Compound, Symmetry, Functional, Result
orthorhombic SrPt3Al5, Cmcm, r²SCAN, unscreened Drude plasma frequency ħω_p 4.50 eV; lowest principal unscreened plasma frequency 2.67 eV; lowest bulk plasmon energy 15.44 eV; negative of the ratio of the real to the imaginary part of the permittivity at 633 nm 0.88; solar absorptance of an opaque sample 35 %; luminous transmittance of a 10 nm thick film 40 %
Sr2PdAu3Ge4, P-4m2, r²SCAN, imaginary dielectric function ε2 (interband only) at 3 eV 7.6; imaginary dielectric function ε2 (interband only) at 5 eV 6.7
monoclinic Ti8VBi2, C2/m, r²SCAN, minimum titanium–vanadium bond distance d_min 2.38 angstrom; nearest-neighbour spacing d(Ti–Ti) 2.66 angstrom; minimum titanium–bismuth bond distance d_min 2.94 angstrom
monoclinic Fr2H2Se, C2/c, r²SCAN+rVV10, electron effective mass 0.47 m_0
rhombohedral SmMo6Se8, R-3, r²SCAN, volume-normalized absorption cross section of a small nanosphere in water (400–700 nm) 6.8 μm²/μm³; volume-normalized absorption cross section of a small nanosphere in water (700–1350 nm) 1.4 μm²/μm³
monoclinic Ni2RhSn, C2/m, r²SCAN, "Drude plasma frequency 4.10 eV; Fermi-surface rms average of vF 3.39 ×10⁵ m/s; ρ0 × λ 12.8 ×10⁻¹⁶ Ω m²; ωp,min 3.42 eV; Drude plasma energy (maximum over directions) 4.91 eV; ρ0λ along the best axis 9.66 ×10⁻¹⁶ Ω m²"
monoclinic K2Mg2O3, P21/c, r²SCAN, electron effective mass 0.41 m_0
monoclinic Ce2NpHfN6, P21/c, r²SCAN, distance to the convex hull 22 meV atom⁻¹; atomisation energy per atom 6.33 eV/atom; crystallographic density Dx 9.43 g/cm^3; ΔHf (incl. SOC) -1.618 eV/atom
orthorhombic NbVMn, Amm2, r²SCAN, "Drude plasma frequency 1.39 eV; Fermi-surface rms average of vF 1.19 ×10⁵ m/s; ρ0 × λ 33.4 ×10⁻¹⁶ Ω m²; ωp,min 1.34 eV; Drude plasma energy (maximum over directions) 1.46 eV; ρ0λ along the best axis 31.8 ×10⁻¹⁶ Ω m²"
orthorhombic TlRa2Cu2CmO7, Pmm2, r²SCAN+U, volume 15.4 Å³/atom
Hf5Ti, P-62m, r²SCAN, volume-normalized absorption cross section of a small nanosphere in water (400–700 nm) 12 μm²/μm³; volume-normalized absorption cross section of a small nanosphere in water (700–1350 nm) 4.2 μm²/μm³
triclinic C6H18Cl2N2O4, P1, r²SCAN+rVV10, ΔEf -0.58 eV/atom
monoclinic Cu8Zn3, C2/m, r²SCAN, average Bader volume per Cu atom 12.0 Å3; average Bader volume per Zn atom 11.8 Å3
orthorhombic NaSrMg2F7, Imma, r²SCAN shifted to the HSE06 gap, refractive index na at 589 nm 1.40; refractive index for 589 nm light polarised parallel to the b-axis 1.40; refractive index along the c axis at 589 nm 1.39
KCuBr3, P21/c, r²SCAN+U+rVV10, calculated direct gap Eg^dir 1.05 eV
cubic Zn13In, Fm-3c, r²SCAN, average Bader volume per Zn atom 15.1 Å3; average Bader volume per In atom 25.9 Å3
orthorhombic CaCo2GeN, Cmcm, r²SCAN, mean net atomic charge of Ca from Bader analysis 1.43 e; mean net atomic charge of Co from Bader analysis 0.15 e; mean net atomic charge of Ge from Bader analysis -0.37 e; mean net atomic charge of N from Bader analysis -1.36 e
tetragonal Sr3YMg4, P4/mmm, r²SCAN, ΔEf -0.05 eV/atom
triclinic chromium(II) phosphate (Cr3(PO4)2), P-1, r²SCAN+U, elastic stiffness constant C11 137 GPa; elastic stiffness constant C12 55.4 GPa; elastic stiffness constant C13 60.4 GPa; elastic stiffness constant C22 111 GPa; elastic stiffness constant C23 52.4 GPa; elastic stiffness constant C33 218 GPa
FrCuAm2S4, Cmcm, r²SCAN+rVV10, Cu-3d N(EF) per eV per Cu atom 0.32; Am-6d N(EF) per eV per Am atom 0.083; Am-5f N(EF) per eV per Am atom 1.61; S-3p N(EF) per eV per S atom 0.29
La4Ir2S, C2/m, r²SCAN, ΔEf -1.13 eV/atom
monoclinic C10H14O4, C2, r²SCAN+rVV10, effective mass of electrons along the crystallographic a axis 3.6 m_0; electron m* (∥ b) 4.0 m_0; out-of-plane (⊥ ab) electron effective mass m* 28 m_0
orthorhombic La4SnTeSe2, Imma, r²SCAN+rVV10, shear elastic modulus 34.3 GPa; Young's modulus 87.2 GPa; Poisson's ratio (μ) 0.27; crystallographic density Dx 6.35 g/cm^3; bulk modulus of elasticity 63.2 GPa; universal elastic anisotropy index 2.1
V6Mo5Ir, Immm, r²SCAN, volume 14.2 Å³/atom
Ba2SrWO6, R-3, r²SCAN, main component Vzz of the EFG tensor at Ba 5.54 ×10²¹ V/m²; ηQ(Ba) 0.00; magnitude of the Ba quadrupole coupling constant 31.6 MHz; highest ν_NQR(Ba) 15.8 MHz; main component Vzz of the EFG tensor at Sr 3.46 ×10²¹ V/m²; ηQ(Sr) 0.00
monoclinic Ca4Cu5Si3, Cm, r²SCAN, minimum copper–silicon bond distance d_min 2.42 angstrom; minimum calcium–copper bond distance d_min 2.87 angstrom; minimum calcium–silicon bond distance d_min 2.97 angstrom
hexagonal lanthanum chloride, -, r²SCAN+rVV10, electron effective mass 38.00 m_0
orthorhombic Li4CaB10O16(OH)4, Pnc2, r²SCAN, electron effective mass 0.82 m_0
orthorhombic Ti5Rh6Au, Immm, r²SCAN, electron occupation of the 3d subshell per titanium atom 2.7; Ti 3d-band center vs. EF (occupied states) -2.81 eV; electron occupation of the 4d subshell per rhodium atom 8.3; Rh 4d-band center vs. EF (occupied states) -3.29 eV; electron occupation of the 5d subshell per gold atom 9.6; Au 5d-band center vs. EF (occupied states) -5.34 eV
Ca2P2Se6, R-3, r²SCAN+rVV10, calculated VBM–CBM gap 2.64 eV
monoclinic Tl2MnIn2Cl6, C2/m, r²SCAN+U+rVV10, In 5s-band center vs. VBM (occupied states) -2.63 eV; electron occupation of the 5p subshell per indium atom 0.9; electron occupation of the 3p subshell per chlorine atom 5.5; Cl 3p-band center vs. VBM (occupied states) -3.24 eV
monoclinic KFeCl3, C2/m, r²SCAN+U+rVV10, electron density-of-states effective mass 24 m_0; effective conduction band density of states (300 K) 3e+21 cm^-3; energy difference from the first conduction band to the next with the same spin 0.06 eV; density of states effective mass of holes 22 m_0; effective density of states at the valence band edge at 300 K 2.6e+21 cm^-3; E(VB) − E(VB−1) in the spin channel of the valence-band maximum 0.18 eV